Simulation summary

Compound; Symmetry; Case; Functional; Remark; Result
monoclinic trirubidium hydrogen diselenate; C2/c; holes; r2SCAN with spin–orbit coupling; The holes are so heavy that they may hop rather than move in bands, which the calculation assumes; "Seebeck coefficient at 600 K (doping 1e+18 per cm³) 810 μV/K; Seebeck coefficient at 600 K (doping 1e+19 per cm³) 611 μV/K; Seebeck coefficient at 600 K (doping 1e+20 per cm³) 413 μV/K; Seebeck coefficient at 600 K (doping 1e+21 per cm³) 219 μV/K"
Ca2(BO3)Cl; P21/c; holes; HSE06 with spin–orbit coupling; The holes are so heavy that they may hop rather than move in bands, which the calculation assumes; "Seebeck coefficient at 600 K (doping 1e+18 per cm³) 780 μV/K; Seebeck coefficient at 600 K (doping 1e+19 per cm³) 581 μV/K; Seebeck coefficient at 600 K (doping 1e+20 per cm³) 383 μV/K; Seebeck coefficient at 600 K (doping 1e+21 per cm³) 184 μV/K"
orthorhombic WSr3N4; Pmn21; holes; HSE06 with spin–orbit coupling; -; "Seebeck coefficient at 600 K (doping 1e+18 per cm³) 740 μV/K; Seebeck coefficient at 600 K (doping 1e+19 per cm³) 542 μV/K; Seebeck coefficient at 600 K (doping 1e+20 per cm³) 347 μV/K; Seebeck coefficient at 600 K (doping 1e+21 per cm³) 179 μV/K"
alpha-quartz GeO2; P3121; holes; HSE06 with spin–orbit coupling; The holes are so heavy that they may hop rather than move in bands, which the calculation assumes; "Seebeck coefficient at 600 K (doping 1e+18 per cm³) 881 μV/K; Seebeck coefficient at 600 K (doping 1e+19 per cm³) 683 μV/K; Seebeck coefficient at 600 K (doping 1e+20 per cm³) 485 μV/K; Seebeck coefficient at 600 K (doping 1e+21 per cm³) 286 μV/K"
monoclinic lithium orthoantimonate; P2/c; electrons; r2SCAN with spin–orbit coupling; -; "Seebeck coefficient at 600 K (doping 1e+18 per cm³) -516 μV/K; Seebeck coefficient at 600 K (doping 1e+19 per cm³) -320 μV/K; Seebeck coefficient at 600 K (doping 1e+20 per cm³) -142 μV/K; Seebeck coefficient at 600 K (doping 1e+21 per cm³) -39 μV/K"
orthorhombic Ge2SiS6; Ibam; holes; HSE06 with spin–orbit coupling; -; "Seebeck coefficient at 600 K (doping 1e+18 per cm³) 667 μV/K; Seebeck coefficient at 600 K (doping 1e+19 per cm³) 469 μV/K; Seebeck coefficient at 600 K (doping 1e+20 per cm³) 275 μV/K; Seebeck coefficient at 600 K (doping 1e+21 per cm³) 102 μV/K"
orthorhombic SnHgCu2Se4; Pmn21; holes; r2SCAN with spin–orbit coupling; The undoped crystal's own electrons and holes change the coefficient by 10 μV/K or more up to 10¹⁹ per cm³ at 300 K, up to 10²⁰ at 600 K and up to 10²⁰ at 900 K, and the second set's often at heavier doping and lower temperature too. Those values, of which some even have their sign reversed, hang on the gap, and on giving electrons and holes the same relaxation time. r2SCAN can close a real gap; "Seebeck coefficient at 600 K (doping 1e+18 per cm³) -63 μV/K; Seebeck coefficient at 600 K (doping 1e+19 per cm³) -31 μV/K; Seebeck coefficient at 600 K (doping 1e+20 per cm³) 181 μV/K; Seebeck coefficient at 600 K (doping 1e+21 per cm³) 106 μV/K"
Li3AsO4; Pmn21; electrons; r2SCAN with spin–orbit coupling; -; "Seebeck coefficient at 600 K (doping 1e+18 per cm³) -516 μV/K; Seebeck coefficient at 600 K (doping 1e+19 per cm³) -320 μV/K; Seebeck coefficient at 600 K (doping 1e+20 per cm³) -142 μV/K"
Y3In3ZrSe8; R-3m; holes; HSE06 with spin–orbit coupling; -; "Seebeck coefficient at 600 K (doping 1e+18 per cm³) 374 μV/K; Seebeck coefficient at 600 K (doping 1e+19 per cm³) 218 μV/K; Seebeck coefficient at 600 K (doping 1e+20 per cm³) 75 μV/K"
tetragonal AlMg14CuO16; P4/mmm; electrons; HSE06 with spin–orbit coupling; -; "Seebeck coefficient at 600 K (doping 1e+18 per cm³) -449 μV/K; Seebeck coefficient at 600 K (doping 1e+19 per cm³) -255 μV/K; Seebeck coefficient at 600 K (doping 1e+20 per cm³) -94 μV/K"
trigonal AlAgSrF6; P-31c; holes; r2SCAN with spin–orbit coupling; The holes are so heavy that they may hop rather than move in bands, which the calculation assumes; "Seebeck coefficient at 600 K (doping 1e+18 per cm³) 880 μV/K; Seebeck coefficient at 600 K (doping 1e+19 per cm³) 682 μV/K; Seebeck coefficient at 600 K (doping 1e+20 per cm³) 483 μV/K; Seebeck coefficient at 600 K (doping 1e+21 per cm³) 284 μV/K"
monoclinic HgAg2SiTe2Se2; C2; electrons; HSE06 with spin–orbit coupling; -; "Seebeck coefficient at 600 K (doping 1e+18 per cm³) -351 μV/K; Seebeck coefficient at 600 K (doping 1e+19 per cm³) -179 μV/K; Seebeck coefficient at 600 K (doping 1e+20 per cm³) -109 μV/K"
orthorhombic Bi2Ca; Cmcm; electrons; r2SCAN with spin–orbit coupling; The undoped crystal's own electrons and holes change the coefficient by 10 μV/K or more up to 10²¹ per cm³ at 300 K, up to 10²¹ at 600 K and up to 10²¹ at 900 K, and the second set's often at heavier doping and lower temperature too. Those values hang on the overlap, and on giving electrons and holes the same relaxation time. r2SCAN can close a real gap; "Seebeck coefficient at 600 K (doping 1e+18 per cm³) -32 μV/K; Seebeck coefficient at 600 K (doping 1e+19 per cm³) -32 μV/K; Seebeck coefficient at 600 K (doping 1e+20 per cm³) -31 μV/K; Seebeck coefficient at 600 K (doping 1e+21 per cm³) -21 μV/K"
orthorhombic barium digermanate; Cmce; holes; r2SCAN with spin–orbit coupling; -; "Seebeck coefficient at 600 K (doping 1e+18 per cm³) 737 μV/K; Seebeck coefficient at 600 K (doping 1e+19 per cm³) 539 μV/K; Seebeck coefficient at 600 K (doping 1e+20 per cm³) 341 μV/K; Seebeck coefficient at 600 K (doping 1e+21 per cm³) 147 μV/K"
monoclinic calcium metagermanate; C2/c; holes; r2SCAN with spin–orbit coupling; -; "Seebeck coefficient at 600 K (doping 1e+18 per cm³) 759 μV/K; Seebeck coefficient at 600 K (doping 1e+19 per cm³) 560 μV/K; Seebeck coefficient at 600 K (doping 1e+20 per cm³) 363 μV/K; Seebeck coefficient at 600 K (doping 1e+21 per cm³) 169 μV/K"
Ruddlesden-Popper Sr2TiO4; I4/mmm; electrons; HSE06 with spin–orbit coupling; -; "Seebeck coefficient at 600 K (doping 1e+18 per cm³) -599 μV/K; Seebeck coefficient at 600 K (doping 1e+19 per cm³) -401 μV/K; Seebeck coefficient at 600 K (doping 1e+20 per cm³) -203 μV/K; Seebeck coefficient at 600 K (doping 1e+21 per cm³) -41 μV/K"
hexagonal Sn4Zn2Li3; P63/mmc; holes; HSE06 with spin–orbit coupling; -; "Seebeck coefficient at 600 K (doping 1e+18 per cm³) 13 μV/K; Seebeck coefficient at 600 K (doping 1e+19 per cm³) 13 μV/K; Seebeck coefficient at 600 K (doping 1e+20 per cm³) 13 μV/K; Seebeck coefficient at 600 K (doping 1e+21 per cm³) 18 μV/K"
naldrettite (Pd2Sb); -; holes; r2SCAN with spin–orbit coupling; The undoped crystal's own electrons and holes change the coefficient by 10 μV/K or more up to 10²¹ per cm³ at 300 K, up to 10²¹ at 600 K and up to 10²¹ at 900 K, and the second set's often at heavier doping and lower temperature too. Those values, of which some even have their sign reversed, hang on the overlap, and on giving electrons and holes the same relaxation time. HSE06 gives these bands no gap; "Seebeck coefficient at 600 K (doping 1e+18 per cm³) 2 μV/K; Seebeck coefficient at 600 K (doping 1e+19 per cm³) 2 μV/K; Seebeck coefficient at 600 K (doping 1e+20 per cm³) 2 μV/K; Seebeck coefficient at 600 K (doping 1e+21 per cm³) 7 μV/K"
monoclinic CdSe2O5; C2/c; holes; r2SCAN with spin–orbit coupling; -; "Seebeck coefficient at 600 K (doping 1e+18 per cm³) 777 μV/K; Seebeck coefficient at 600 K (doping 1e+19 per cm³) 578 μV/K; Seebeck coefficient at 600 K (doping 1e+20 per cm³) 380 μV/K; Seebeck coefficient at 600 K (doping 1e+21 per cm³) 186 μV/K"
orthorhombic RuNbP; Pnma; holes; r2SCAN with spin–orbit coupling; The undoped crystal's own electrons and holes change the coefficient by 10 μV/K or more up to 10²¹ per cm³ at 300 K, up to 10²¹ at 600 K and up to 10²¹ at 900 K, and the second set's often at heavier doping and lower temperature too. Those values, of which some even have their sign reversed, hang on the overlap, and on giving electrons and holes the same relaxation time. r2SCAN can close a real gap. HSE06 gives these bands no gap; "Seebeck coefficient at 600 K (doping 1e+18 per cm³) -9 μV/K; Seebeck coefficient at 600 K (doping 1e+19 per cm³) -9 μV/K; Seebeck coefficient at 600 K (doping 1e+20 per cm³) -8 μV/K; Seebeck coefficient at 600 K (doping 1e+21 per cm³) -1 μV/K"
monoclinic TaAlS4; P2/m; holes; HSE06 with spin–orbit coupling; -; "Seebeck coefficient at 600 K (doping 1e+18 per cm³) 426 μV/K; Seebeck coefficient at 600 K (doping 1e+19 per cm³) 416 μV/K; Seebeck coefficient at 600 K (doping 1e+20 per cm³) 240 μV/K; Seebeck coefficient at 600 K (doping 1e+21 per cm³) 110 μV/K"
NaBa4Bi3O12; Im-3m; holes; r2SCAN with spin–orbit coupling; The undoped crystal's own electrons and holes change the coefficient by 10 μV/K or more up to 10¹⁸ per cm³ at 900 K, and the second set's often at heavier doping and lower temperature too. Those values hang on the gap, and on giving electrons and holes the same relaxation time. r2SCAN usually makes a gap too narrow. HSE06 gives these bands a gap of 2.13 eV; "Seebeck coefficient at 600 K (doping 1e+18 per cm³) 810 μV/K; Seebeck coefficient at 600 K (doping 1e+19 per cm³) 612 μV/K; Seebeck coefficient at 600 K (doping 1e+20 per cm³) 414 μV/K; Seebeck coefficient at 600 K (doping 1e+21 per cm³) 218 μV/K"
cubic Zn3CdS4; P-43m; electrons; HSE06 with spin–orbit coupling; -; "Seebeck coefficient at 600 K (doping 1e+18 per cm³) -375 μV/K; Seebeck coefficient at 600 K (doping 1e+19 per cm³) -188 μV/K; Seebeck coefficient at 600 K (doping 1e+20 per cm³) -59 μV/K"
Na2BeF4; P21/c; holes; HSE06 with spin–orbit coupling; The holes are so heavy that they may hop rather than move in bands, which the calculation assumes; "Seebeck coefficient at 600 K (doping 1e+18 per cm³) 911 μV/K; Seebeck coefficient at 600 K (doping 1e+19 per cm³) 713 μV/K; Seebeck coefficient at 600 K (doping 1e+20 per cm³) 515 μV/K; Seebeck coefficient at 600 K (doping 1e+21 per cm³) 316 μV/K"